First-principles data

WHfS₂Te₂ (P-6m2)
functional: DFT (PBE)
average DOS within approximately ±0.4 eV of the Fermi level: 0.466 states/eV per atom

Hg (Im-3m), (001) surface, 7.6 Å film
functional: WC
VBM depth below vacuum: 4.76 eV